Calculated properties

Task: estimate the r2SCAN+rVV10 result for rhodium replacing magnesium in MgZnSe<sub>2</sub> [P-4m2] (atomically ordered alloy).
Answer: distance from the Rh atom to its nearest neighbour, Se (charge -1) 2.52 Å and displacement of the Rh atom from the lattice site (charge -1) 0.28 Å

Task: estimate the r2SCAN+rVV10 result for ZnEt2 adsorbed on GaN(0001), with three Cl for every four top Ga atoms (coverage 0.95 per nm², intact) (remark: not checked against measurements; the slab has an unscreened polarization field).
Answer: adsorption energy (negative if bound) -0.47 eV

Q: What does r2SCAN+rVV10 with HSE06 band edges give for lead replacing cadmium in cubic CdTe (remark: a further charge may be stable)?
A: The lowest stable charge is 0.00 e.

Q: What does DD-PBE0 on HSE06 geometries give for a complex of carbon replacing boron and sulfur replacing nitrogen in c-BN (charge +1, spin 1/2, about C3v symmetry, nucleus: B with 4 N at 1.54 to 1.56 Å, 2.28 Å from the atom with the most spin, mean of 3 alike)?
A: The isotropic ¹¹B hyperfine coupling a is 9.43 MHz, the axial ¹¹B hyperfine coupling b (A∥ = a + 2b) is 1.01 MHz, the quadrupole coupling eQVzz/h of ¹¹B is 0.38 MHz and the net spin on the atom (in its Voronoi cell) is 0.015 electrons.

Q: What does LAK on r2SCAN geometries give for an O atom (bonded to 2 In and 1 Zn; to 3 In and 1 Zn without the defect; 2.20 Å from the defect) at interstitial H (charge -1; as H on metal; nearest metals In at 1.8 Å, In at 1.9 Å, In at 2.8 Å, Ga at 3.1 Å and In at 3.5 Å) in amorphous InGaZnO_x (In/Ga/Zn molar ratio 5/1/6) (remark: such values missed their lab check; a learned potential made the glass; usually not the lowest form at this charge; includes a lasting rearrangement of the glass)?
A: The quadrupole coupling C_Q of ¹⁷O is 3.79 MHz.

Q: What does r2SCAN give for a Zn atom (bonded to 3 O; to 4 O without the defect; 1.63 Å from the defect) at an O vacancy (charge 0; the missing O was bonded to 2 In and 1 Zn; nearest metals Zn at 1.6 Å, In at 1.7 Å, In at 1.8 Å, In at 3.3 Å and Zn at 3.6 Å) in amorphous indium-zinc oxide (1:2 In:Zn) (remark: such values missed their lab check; a learned potential made the glass)?
A: The quadrupole coupling C_Q of ⁶⁷Zn is -10.1 MHz and the field-gradient asymmetry η is 0.64.

Task: estimate the r2SCAN-D4//PBE0-D3(BJ) result for the gas-phase reaction Ta(NtBu)(NMe2)3 + NH3 → Ta(NtBu)(NH2)(NMe2)2 + HNMe2 (remark: not checked against measurements).
Answer: reaction enthalpy at 298 K 9.9 kJ/mol

Q: What does r2SCAN+rVV10 give for single V atom on free-standing monolayer 1H-MoTe<sub>2</sub> with one Te of the top layer substituted by O (binding site reached from above the sheet) (remark: this method missed its lab check)?
A: The height above the sheet's mid-plane is 2.63 Å.

Q: What does PBEsol on r2SCAN+rVV10 geometries give for Sc in place of Ga at the 180° domain wall on (11-20) in wurtzite GaN (the armchair inversion boundary, charge 0, one defect per 114 Å² of wall, wall moving held flat) (remark: not checked against measurements)?
A: The barrier for the wall to step through the defect (easier direction) is 1.986 eV, the barrier for the wall to step through the defect (harder direction) is 1.986 eV, the highest overall climb for the wall to pass the defect (easier direction) is 2.307 eV, the highest overall climb for the wall to pass the defect (harder direction) is 2.315 eV and the barrier for the same area of wall without the defect is 2.176 eV.

Task: estimate the RPBE result for a single silver adatom at the B-type step edge, with its triangular microfacet, on rhodium (111) (remark: the same calculation in r2SCAN+rVV10 missed its lab check on metal adatoms).
Answer: adsorption energy at the step's foot, from the free atom (negative if bound) -2.316 eV

Task: estimate the LAK on r2SCAN geometries result for an In atom (bonded to 6 O; 3.32 Å from the defect) at interstitial H (charge -1; as H on metal; nearest metals In at 1.8 Å, Zn at 2.0 Å, In at 2.6 Å, Ga at 3.0 Å and Ga at 3.2 Å) in amorphous InGaZnO_x (In/Ga/Zn molar ratio 4/1/1) (remark: such values missed their lab check, which had only other elements; a learned potential made the glass; usually not the lowest form at this charge).
Answer: quadrupole coupling C_Q of ¹¹⁵In -105 MHz

Q: What does G0W0@ωB97X-D3(BJ)//ωB97X-D3(BJ) give for gaseous AlCl3 (name: aluminium trichloride)?
A: The binding energy of occupied level 1 (counted from the highest, with levels of like energy grouped) is 12.1 eV.

Q: What does r2SCAN ΔSCF on r2SCAN+rVV10 geometries give for a C atom (bonded to H and 2 C) of intact adsorbed hexafluoroacetylacetone (enol) on clean anatase TiO<sub>2</sub>(101) surface (coverage = 0.86/nm2) (remark: its lab check passed, but had no case like this; at best metastable, as a reacted form is lower)?
A: The core-level C 1s binding energy (from the vacuum level of the adsorbate-free surface, calibrated to one measured line) is 289.77 eV.

Task: estimate the TASK on r2SCAN+rVV10 geometries result for the 2H polytype of MoSe<sub>2</sub> (P63/mmc) with oxygen replacing 6.25% of the selenium (2.0×10²¹ dopant atoms per cm³) (bulk layered structure, periodically repeated neutral impurities, r2SCAN+rVV10 lattice of the pure host, spin-orbit coupling not included) (remark: not checked against measurements; other states lie between the host-like edges).
Answer: calculated gap between the doped cell's filled and empty bands (at the sampled k-points) 0.719 eV

Task: estimate the transition-state theory on HSE06-D3(BJ)//r2SCAN+rVV10 with a ωB97M-V cluster correction result for the reaction O-SiHMe(OEt)* + H2O → O-SiHMe(OH)* + EtOH (co-reactant's ligand exchange; following O-H* + SiHMe(OEt)2 → O-SiHMe(OEt)* + EtOH; the grafted Si is bonded to one O of the surface) on α-cristobalite SiO2(101) with 4.9 single silanols per nm² (1.63 nm² cell) (remark: r2SCAN+rVV10 missed its lab check on barriers; a higher saddle may lie on the way).
Answer: log10 of the rate constant of crossing the barrier in s⁻¹ (from the adsorbed state, 300 °C) 0.0 and log10 of the rate constant of crossing the barrier in s⁻¹ (from the adsorbed state, 400 °C) 1.7

Q: What does CCSD(T)//ωB97X-D3(BJ) give for the gas-phase dissociative electron attachment e⁻ + GaMe2(NC4H8) → GaMe2 + NC4H8⁻ (ligand: pyrrolidino) (remark: not checked against measurements)?
A: The thermochemical threshold energy at 0 K is 2.92 eV.